Simulation summary

formula	space group	case	functional	remark	result
2-atom Rh cluster on the bare GaAs(110) surface	-	lowest form found, including any reaction with the surface	rev-vdW-DF2	the same calculation in r2SCAN+rVV10 missed its lab check; an atom lies within the surface; it reacts with the surface, and a lower structure may well be missing	energy gain per atom on clustering of isolated adatoms (positive if clustering is favourable) 0.25 eV; energy per atom relative to the bulk metal 1.04 eV; cohesive energy per atom of the adsorbed cluster, including its bonding to the surface, vs. free atoms (positive = bound) 5.07 eV
Al(CH2CHCH2)(C2H5)2 adsorbed on Al/Co-terminated CoAl(110)	-	-	rev-vdW-DF2	a bond is so stretched that an adsorbate may be little more than its pieces	ΔE_ZPE upon adsorption -0.02 eV; sum of net atomic Bader charges over the adsorbate -0.07 e; adsorption-induced work function change at a coverage of one adsorbate per 0.91 nm² -0.45 eV; harmonic ν_max of the adsorbate 3048 cm^-1
IGZO	P2/m	N_{i} defect, Ga and Zn ordered in rows, charge +2, C1 symmetry, local vibrational mode: the 3rd highest of 3 found about its light atoms, mostly of atoms other than the defect's N	RPBE at r2SCAN's lattice	its lab check passed, but had no case like this; further local modes may be missing	ν_harm 737 cm^-1
the gas-phase ion-pair formation e⁻ + Se(SiH3)2 → Se(SiH3)⁻ + SiH3⁺ + e⁻	-	-	ωB97M-V//ωB97X-D3(BJ)	not checked against measurements	thermodynamic threshold (T = 0 K) 8.64 eV
amorphous SiO2 surface with 4.1 OH nm⁻²	-	etch step (*O)2Si(OH)2 + HF(g) → (*O)2SiF(OH) + H2O(g) (HF replacing OH, with a neighbouring group of the surface as the proton's relay), at a site where one Si atom starts bonded to O at 1.60, O at 1.63, O at 1.64, O at 1.64 Å, 1.45 nm² cell	r2SCAN+rVV10	one patch of a glass that a learned potential made; one site of one small amorphous model; the surface is metastable, as it has a lower form	d(Si–F) of the new bond in the product 1.58 Å; d(O–H) of the new bond in the product 0.96 Å
free pair of neutral manganese and hafnium atoms	-	lowest electronic state found, head-on collision, by centre-of-mass energy	scalar-relativistic MP2	not checked against measurements; lacks spin-orbit coupling, which matters here; less sure, as one determinant describes the pair poorly; far from CCSD(T), as second order isn't enough	distance of closest approach at 3 eV 1.441 Å; distance of closest approach at 10 eV 1.359 Å; distance of closest approach at 30 eV 1.225 Å
wurtzite ZnO(0001), hydroxylated (5.6 bridging OH nm⁻²), after HCl uptake of 1.8 nm⁻²	-	1.08 nm² cell	r2SCAN+rVV10	a rebuilt layer, which a real surface needn't reach; the polar slab has an unscreened field	back bonds broken per computational cell 6
H2O on Al/Ni-terminated NiAl(110)	-	-	detailed balance with unit sticking on rev-vdW-DF2	this method missed its lab check on binding energies	log10 of the rate constant for desorption in s⁻¹ at 200 °C 10.0; log10 of the rate constant for desorption in s⁻¹ at 300 °C 10.8; log10 of the rate constant for desorption in s⁻¹ at 400 °C 11.3
an extra Ti atom in amorphous Ta4N	-	relaxed from the largest voids, mean over sites	DFT-r2SCAN	not checked against measurements; a learned potential made the glass	solution energy relative to bulk Ti -0.27 eV
free-standing (001) slab of polar orthorhombic (Pca21) Hf0.5Zr0.5O2 with 6 cation layers	-	polar axis c, Hf and Zr in alternate planes, with 1 × (OH⁻ added on the positive face and H⁺ added on the negative face) per 26 Å² cell	r2SCAN on r2SCAN+rVV10 geometries	not checked against measurements	surface energy per unit area (mean of both faces, relative to the crystal and free H2O at 0 K) 1.28 J/m²; energy with respect to the bulk monoclinic (P21/c) phase and isolated H2O at 0 K 407.5 meV per cation; bulk energy of the parent phase with respect to monoclinic P21/c bulk 55.3 meV per cation
silicon	-	Mg_{Si} defect, net spin 2 μB at charge 0 and 1 μB at charge -1	DD-r2SCAN	the spin is unsure; such values missed their lab check	E_em^vert (e⁻ capture, initial q = 0) 0.55 eV; vertical photoionisation energy for electron release from charge state -1 0.80 eV; vertical emission energy for radiative hole capture at charge state -1 0.35 eV; vertical photoionisation energy for hole release from charge state 0 0.59 eV
Hf0.5Zr0.5O2 (polar orthorhombic Pca2₁) doped with Ga on 18.8% of the cation sublattice and charge-balanced by vacancies on 4.69% of O sites	-	stress-free, one quasi-random Hf13Zr13Ga6O61 cell	HSE06 on r2SCAN+rVV10 geometries	not checked against measurements	calculated band gap (counting any defect levels) 5.33 eV
the reaction Nb(CO)* → Nb* + CO* on Si-terminated NbSi2(10-12)	-	-	harmonic transition-state theory on optB88-vdW//rev-vdW-DF2	the same calculation in rev-vdW-DF2 missed its lab check on barriers; the surface itself rearranges	log10 k_f(200 °C) in s⁻¹ 4.7; log10 k_f(300 °C) in s⁻¹ 6.3; log10 k_f(400 °C) in s⁻¹ 7.4; log10(k_rev/s⁻¹) at 300 °C, per site at unit coverages 9.8
1T-hafnium disulfide	P-3m1	B_{Hf} defect	r2SCAN+rVV10	-	nearest-neighbour B–S distance, charge state +1 1.83 Å; B dopant offset from the lattice site at q = +1 1.35 Å; nearest-neighbour B–S distance, charge state -1 1.84 Å; B dopant offset from the lattice site at q = -1 1.26 Å
4H-silicon carbide	-	Zr_{C} defect, on the 2a site with 4 Si neighbours at a mean 1.89 Å, in the growth that favours it most, with chemical potentials relative to the elements of -1.96 eV for Zr and -0.58 eV for C	r2SCAN with HSE06 band edges	not converged with the cell's size; the defect may not keep this charge in a larger cell; an unsure finite-size correction; not checked against measurements	formation energy at the VBM for charge state +5 6.13 eV
CH3NNH adsorbate on Pt(111)	-	-	r2SCAN+rVV10//rev-vdW-DF2	the same calculation in rev-vdW-DF2 missed its lab check on binding energies	adsorption Gibbs free energy ΔG_ads(T, p) at T = 200 °C and p = 10 Pa, harmonic approximation -0.65 eV; adsorption Gibbs free energy ΔG_ads(T, p) at T = 300 °C and p = 10 Pa, harmonic approximation -0.39 eV; adsorption Gibbs free energy ΔG_ads(T, p) at T = 400 °C and p = 10 Pa, harmonic approximation -0.13 eV
SiO2 on Si(001) (model 3)	-	Si dangling bond (backed by three Si, a centre of the Pb family) with added OH near the interface, 0.9 Å into the Si from interface 1	DFT-HSE06	one site in one model; the site was built around H, so may be tight; a lower structure may be missing; includes a wider rearrangement of the stack; not checked against measurements	binding energy (positive if bound) relative to a free OH radical, charge 0 before and after 5.17 eV; binding energy (positive if bound) relative to a free OH radical (Fermi level at the VBM of Si) 5.17 eV; binding energy (positive if bound) relative to a free OH radical (Fermi level at mid-gap of Si) 5.17 eV; binding energy (positive if bound) relative to a free OH radical (Fermi level at the CBM of Si) 4.89 eV
homonuclear pair of neutral tin atoms in isolation	-	lowest electronic state found, spin-unrestricted	scalar-relativistic r2SCAN	-	twice the total spin projection (2S_z) at 0.35 Å 0.00; twice the total spin projection (2S_z) at 0.4 Å 0.00; twice the total spin projection (2S_z) at 0.45 Å 0.00; twice the total spin projection (2S_z) at 0.5 Å 2; twice the total spin projection (2S_z) at 0.6 Å 2; twice the total spin projection (2S_z) at 0.7 Å 2
single Cl2 molecule on freestanding monolayer h-BN with a pore formed by removing one N atom and its three neighbors and replacing the 6 edge atoms with O	-	at the transition state for passing through	r2SCAN+rVV10	-	ω_max of the guest (harmonic, fixed sheet) 560 cm^-1; 2nd highest harmonic vibrational frequency of the guest (sheet fixed) 275 cm^-1; harmonic vib. freq. of the guest (3rd highest, fixed host) 251 cm^-1
SiH3(NEt2) adsorbed on bare W(110)	-	coverage 0.88 per nm², intact	r2SCAN+rVV10	-	adsorbate charge state from Bader charge analysis (net charge, electron gain negative) -0.66 e; work function shift upon adsorption -0.98 eV
chlorinated monoclinic HfO2(-111), with 2.3 terminal Cl and 6.9 bridging Cl per nm²	-	recoil ejection of Cl from the surface, kick 25° from the outward normal at a random open azimuth to the Cl atom, which has 1 Cl-Hf bond to the surface and is outermost, 1.31 nm² cell at 0 K, one trajectory after a recoil of 6.091 eV	r2SCAN molecular dynamics	the fragment may still share charge with the slab where its flight was stopped	Cl restoring force (t = 10.93 fs) 2.09 eV/Å; Cl restoring force (t = 21.52 fs) 1.81 eV/Å; Cl restoring force (t = 35.42 fs) 1.33 eV/Å; Cl restoring force (t = 48.72 fs) 0.99 eV/Å; Cl restoring force (t = 65.76 fs) 0.59 eV/Å; Cl restoring force (t = 83.97 fs) 0.33 eV/Å
[Cu(C6H12NO4)(H2O)](aq)	-	roughly tetrahedral, singlet, ligand bound by 1 alcohol OH, 1 amine N and 1 carboxyl O, protonated at alcohol O and coordinated alcohol O; ligand, in any protonation state: bicinate	ωB97M-V/SMD//B3LYP-D4 with no outer waters	-	Cu partial atomic charge (IAO) 0.71 e; intrinsic atomic orbital charge on the bicinate ligand -0.72 e; IAO fragment charge of coordinated H2O 0.01 e; highest IAO charge on any H atom 0.423 e
tetragonal (P42/nmc) Hf0.5Zr0.5O2 with Al on 6.25% of the cation sites, Y on 6.25% of the cation sites and compensating vacancies on 3.12% of the O sites	-	stress-free, one quasi-random Hf14Zr14Al2Y2O62 cell	DFT-r2SCAN	not checked against measurements; the tetragonal cell is distorted, and is tetragonal only on average	short lattice constant of the pseudocubic cell 5.104 Å; intermediate pseudocubic lattice parameter 5.110 Å; length of the longest pseudocubic cell edge 5.161 Å
GaN(10-10), with one NH2 on each top Ga and one H on each top N	-	adsorbed product of the step N-H* + MoO2Cl2 → N-MoO2Cl* + HCl, coverage 1.01 per nm²	r2SCAN on r2SCAN+rVV10 geometries	the product may have lower forms	E_vac(with adsorbate) − E_vac(without adsorbate) 1.41 eV
bare Cu(111)	-	N atom (bonded to O, and to 3 Cu of the surface) of intact adsorbed NO, coverage 1.14 per nm²	r2SCAN on r2SCAN+rVV10 geometries	-	ground-state q_Bader(N) -0.14 e; final-state partial charge on N from Bader analysis, including the charge of the core hole -0.52 e; Bader electron gain ΔN of the adsorbate in response to core ionization (overestimates the transferred charge) 1.15
an isolated pair of neutral Ge and Xe atoms	-	lowest electronic state found	scalar-relativistic r2SCAN	-	highest occupied orbital eigenvalue ε_H at 0.3 Å -2.11 eV; highest occupied orbital eigenvalue ε_H at 0.35 Å -2.19 eV; highest occupied orbital eigenvalue ε_H at 0.4 Å -1.54 eV; highest occupied orbital eigenvalue ε_H at 0.45 Å -2.63 eV; highest occupied orbital eigenvalue ε_H at 0.5 Å -3.28 eV; highest occupied orbital eigenvalue ε_H at 0.6 Å -3.14 eV
Ru at the Σ5 (210)[001] symmetric tilt grain boundary in bcc Mo	-	substituting for Mo, 1.13 solute atoms per nm²	LAK + Landauer transport	the same calculation in r2SCAN missed its lab check on pure metals' clean boundaries; may not be converged	solute contribution to the specific grain boundary resistance -0.012 fΩ m²; RA 0.980 fΩ m²; average electron reflection coefficient 53.3 %; ballistic Landauer conductance per unit area 0.5444 ×10¹⁵ S/m²
Cs adatom on a free-standing 1H-MoS2 monolayer with a V_S2 column vacancy (top and bottom S of the same column missing)	-	at the transition state for passing through	r2SCAN+rVV10	-	distance from the sheet's mid-plane 0.00 Å; Bader partial charge of cesium 0.50 e; Hirshfeld-partitioned spin magnetization on Cs 0.26 μB; total magnetisation 3 μB; d_min(Cs–Mo) 2.61 Å; d_min(Cs–S) 3.32 Å
the aqueous cleavage of the Si-N bond of Si(NH2)3-N(CH3)2 (a cluster model of SiCN) by F⁻	-	3 further explicit waters, etchant at 1 mol/L, associative path	PBE0-D3(BJ)/SMD//B3LYP-D4	this method missed its lab check; in ωB97M-V/SMD it lies below a neighboring minimum, so is no barrier from that side	relative Gibbs energy of TS2 (hydrogen transfer, 25 °C, separated reactants as zero) 49.0 kJ/mol
β-Si3N4(0001) with 6.0 OH and 6.0 NH per nm²	-	etch step (*N)2(*NH)Si(OH) + HF(g) → (*N)2SiF(OH)···*NH2 (HF adding across the Si-N back bond (to *NH), with a neighbouring group of the surface as the proton's relay), 1.50 nm² cell	rev-vdW-DF2//r2SCAN+rVV10	r2SCAN+rVV10 missed its lab check on barriers; the surface is metastable, as it has a lower form	E_act (adsorbed reactants → TS) 1.04 eV; transition-state energy relative to the separated reactants 0.53 eV; activation energy of the reverse reaction 0.14 eV
ruthenium aluminide	Pm-3m	slip by 1/2[1-11] on (110), under 2% tensile biaxial strain in the plane	RPBE on r2SCAN geometries	not checked against measurements	unstable stacking energy, atoms relaxed only perpendicular to the fault plane 964 mJ/m²; GSFE at full slip (normal relaxation only) 709 mJ/m²
the reaction TiCpCl3(g) + 21/4 SiH3Cl(g) → TiSi2(s) + CpH(g) + 7/4 SiHCl3(g) + 3/2 SiCl2(g) + 13/2 H2(g)	-	-	ωB97M-V with measured sublimation enthalpies and rev-vdW-DF2's formation energy of the solid	this method missed its lab check	enthalpy change of the reaction at 298 K 1.45 eV